At the ωB97M-V/SMD//B3LYP-D4 with 12 explicit outer waters plus a DLPNO-CCSD(T) correction found without them level, the aqueous-phase complexation reaction Ta(SO4)(OH)3(H2O)2 + HSO4⁻ + H⁺ ⇌ Ta(SO4)2(OH)(H2O)3 + H2O (ligand, in any protonation state: sulfate) (remark: not checked against measurements, and ωB97M-V/SMD's mean absolute error on binding constants is 1.8 log units) shows a log K at 25 °C of -1.1. At the LC-ωPBE-D3(BJ)/SMD//B3LYP-D4 with no outer waters level, the formation of [B(C2H4NO2)(OH)2] and H2O from [B(OH)3] and C2H5NO2 in aqueous solution (ligand, in any protonation state: glycinate) (remark: not checked against measurements, and ωB97M-V/SMD's mean absolute error on binding constants is 8.1 log units) shows a log K at 25 °C of -0.3. According to PBE0-D3(BJ)/SMD//B3LYP-D4 with 12 explicit outer waters, Si(C2H3O2)(OH)3 + C2H4O2 = Si(C2H3O2)2(OH)2(H2O) (aqueous) (ligand, in any protonation state: acetate) (remark: not checked against measurements, and ωB97M-V/SMD's mean absolute error on binding constants is 1.8 log units) has a log K at 25 °C of -10.2. At the ωB97M-V/SMD//B3LYP-D4 with 12 explicit outer waters level, [Ge(OH)6]2- + H4SiO4 = [Ge(H2SiO4)(OH)4]2- + 2 H2O (aqueous) (ligand, in any protonation state: silicate) (remark: not checked against measurements, and ωB97M-V/SMD's mean absolute error on binding constants is 1.8 log units) shows a log K at 25 °C of 2.2 and a standard Gibbs free energy of reaction at 25 °C of -12.8 kJ/mol. According to r²SCAN-D4/SMD//B3LYP-D4 with no outer waters, [Sn(OH)6]2- + C2H2O4 = [Sn(C2O4)(OH)4]2- + 2 H2O (aqueous) (ligand, in any protonation state: oxalate) (remark: not checked against measurements, and ωB97M-V/SMD's mean absolute error on binding constants is 8.1 log units) has a log K at 25 °C of 23.0. According to ωB97M-V/SMD//B3LYP-D4 with 12 explicit outer waters, the aqueous ligand exchange reaction [Ge(HO2)2(OH)4]²⁻ + H2O2 → [Ge(HO2)3(OH)3]²⁻ + H2O (ligand, in any protonation state: peroxide) (remark: not checked against measurements, and ωB97M-V/SMD's mean absolute error on binding constants is 1.8 log units) has a log K at 25 °C of -1.4 and a standard Gibbs free energy of reaction at 25 °C of 8.0 kJ/mol. According to r²SCAN-D4/SMD//B3LYP-D4 with 12 explicit outer waters, the aqueous equilibrium [MoO3(H3SiO4)]⁻ + H4SiO4 ⇌ [MoO2(H3SiO4)2(OH)]⁻ (ligand, in any protonation state: silicate) (remark: not checked against measurements, and ωB97M-V/SMD's mean absolute error on binding constants is 1.8 log units) has a log K at 25 °C of -4.7. According to DLPNO-CCSD(T)/CBS//B3LYP-D4 plus ωB97M-V/SMD solvation with no outer waters, the aqueous-phase conversion of [MoO3(C2H4NO2)(H2O)]⁻ to [MoO3(C2H4NO2)(C2H5NO2)]⁻ by C2H5NO2 with release of H2O (ligand, in any protonation state: glycinate) (remark: not checked against measurements, and ωB97M-V/SMD's mean absolute error on binding constants is 8.1 log units) has a log K at 25 °C of 0.4.